molybdenum [Im-3m], interstitial F atom at a coherent twin interface on the (112) plane by r²SCAN (remark: not checked against measurements; may not be converged with the cell's size) -> segregation energy (on the lowest site in the fault, negative if bound) -1.351 eV
Zr [P63/mmc], Pb on Zr's site at the I2 stacking fault on (0001) by r²SCAN (remark: not checked against measurements) -> segregation energy (on the site nearest the fault plane, negative if bound) -0.407 eV
Ge [Fd-3m], interstitial Na at the extrinsic stacking fault on (111), charge +1 by r2SCAN (VASP) (remark: not checked against measurements) -> segregation energy (on the lowest site in or beside the fault, negative if bound) -0.542 eV
silicon carbide [F-43m], germanium at a substitutional silicon site at the extrinsic stacking fault on the (111) plane, defect charge of 0 by r²SCAN (remark: not checked against measurements) -> segregation energy (on the site nearest the fault plane, negative if bound) 0.016 eV, segregation energy (on the lowest site near the fault, negative if bound) -0.018 eV, change in the fault energy per 1% of sites (estimated for a dilute random solution) 0.4 mJ/m²
Ge substituting for one Co atom at a depth of 0.1 Å in Co/Si-terminated CoSi(100) by BEEF-vdW on rescaled rev-vdW-DF2 geometries (remark: the same calculation in rev-vdW-DF2 missed its lab check on pure metals) -> segregation energy (from the like site 4.3 Å deep, negative if this site is favored) -3.13 eV
ruthenium [P6_3/mmc], tellurium on a ruthenium site at an I2-type (0001) stacking fault by RPBE on r2SCAN geometries (remark: not checked against measurements; the reference site may not be converged) -> segregation energy (on the site nearest the fault plane, negative if bound) -0.829 eV
W [Im-3m], Nb on W's site at the top of the slip by 1/2[1-11] on (110) by RPBE on r2SCAN geometries (remark: not checked against measurements) -> segregation energy (on the site nearest the fault plane, negative if bound) -0.030 eV
indium arsenide [F-43m], Y_In at the ISF on the (111) plane, defect charge of 0 by HSE06 on r2SCAN geometries (VASP) (remark: not checked against measurements) -> segregation energy (on the site nearest the fault plane, negative if bound) -0.102 eV